{"formula": "pyrochlore Y2V2O7", "xc": "r2SCAN+U", "average volume per atom [Å³ per atom]": 11.4}
{"formula": "Cs2TlFeF6", "sg": "Fm-3m", "xc": "r2SCAN+rVV10", "average volume per atom [Å³ per atom]": 19.1}
{"formula": "UNb4N5", "sg": "P63/mmc", "xc": "r2SCAN", "average volume per atom [Å³ per atom]": 11.4}
{"formula": "InSn2Br5", "sg": "I4/mcm", "xc": "HSEsol", "average volume per atom [Å³ per atom]": 30.1}